interstitial H near the interface of Al2SiO5 on GaN(0001) (2.4 Å into the GaN from interface 2, the N face, (000-1), of GaN against Al2SiO5, bonded to 1 Ga + 1 N at charge +1, bonded to 2 Ga at charge -1) was studied in DFT (r2SCAN) (remark: one site in one model; the same calculation in HSE06 missed its lab check), where its U_eff = E(q+1) + E(q−1) − 2E(q) at q = 0 equals -2.52 eV.
Within DFT (r2SCAN), interstitial C near the interface of nitrided SiO2 on the polar faces of 4H-SiC (5.9 Å into the 4H-SiC from interface 1, the Si face, (0001), of 4H-SiC against nitrided SiO2, bonded to 1 C + 2 Si at charge +2, bonded to 1 C + 3 Si at charge -2) (remark: one site in one model; the same calculation in HSE06 missed its lab check) is found to have a U_eff = E(q+1) + E(q−1) − 2E(q) at q = +1 of 0.63 eV.
Si interstitial near the SiO2/Si3N4 interface (in a-Si3N4, 6.6 Å from interface 2, bonded to 4 N when q = +4 and to 1 H + 2 N + 1 Si when q = -2) was studied in hybrid DFT (HSE06) (remark: one site in one model; includes a wider rearrangement of the stack; its rebonding leaves an atom further out short of a bond; the defect moves or rebonds away from this site; not converged with the cell's size; this method missed its lab check), where its U_eff = E(q+1) + E(q−1) − 2E(q) at q = +3 equals -0.60 eV.
Within HISS, interstitial O near the interface of Al2O3 on cation-terminated In0.5Ga0.5As(001) (0.7 Å into the In0.5Ga0.5As from interface 2, the lower cation-terminated (001) face of In0.5Ga0.5As against Al2O3, bonded to 1 As + 1 In at charge +2, bonded to 1 Al + 1 Ga + 1 In at charge -2) (remark: one site in one model; the same calculation in HSE06 missed its lab check) is found to have a U_eff = E(q+1) + E(q−1) − 2E(q) at q = +1 of 0.04 eV.
Within TASK, a Si monovacancy near the interface between HfSiO4 and Si(001) (Si region, 4.6 Å from its upper (001) boundary with HfSiO4 (interface no. 1), 4 Si in the site's first coordination shell) (remark: one site in one model; a nearby site is lower; a lower state of another sort isn't counted; not converged with the cell's size; the same calculation in HSE06 missed its lab check) is found to have a U_eff = E(q+1) + E(q−1) − 2E(q) at q = +1 of 0.18 eV, a U_eff = E(q+1) + E(q−1) − 2E(q) at q = 0 of 0.82 eV and a U_eff = E(q+1) + E(q−1) − 2E(q) at q = -1 of 0.31 eV.
Within TASK, interstitial In near the interface of amorphous HfO2 on amorphous InGaZn4O7 (2.7 Å into the amorphous HfO2 from interface 1, bonded to 5 O at charge +3, bonded to 2 Hf + 3 O at charge +1) (remark: one site in one model; not converged with the cell's size; the same calculation in HSE06 missed its lab check) is found to have a U_eff = E(q+1) + E(q−1) − 2E(q) at q = +2 of -1.78 eV.
near-interfacial C-site Si in the Al2O3/4H-SiC(0001) system (Al2O3/4H-SiC(000-1) (C-face), interface 2, depth 0.5 Å in the 4H-SiC, coordinated by 1 O + 3 Si) was studied in HISS (remark: one site in one model; involves a charge that breaks a bond of the interface's own; not converged with the cell's size; the same calculation in HSE06 missed its lab check), where its U_eff = E(q+1) + E(q−1) − 2E(q) at q = 0 equals 1.75 eV and its U_eff = E(q+1) + E(q−1) − 2E(q) at q = -1 equals -0.92 eV.
interstitial O near the a-HfO2/a-InGa3Zn2O8 interface (0.0 Å into amorphous HfO2 from interface 2, bonded to 2 O at charge +2 and to 2 Hf + 1 In + 1 Zn at charge -2) was studied in HISS (remark: one site in one model; includes a wider rearrangement of the stack; the defect moves or rebonds away from this site; not converged with the cell's size; its depth differs with its charge; the same calculation in HSE06 missed its lab check), where its U_eff = E(q+1) + E(q−1) − 2E(q) at q = 0 equals 0.95 eV.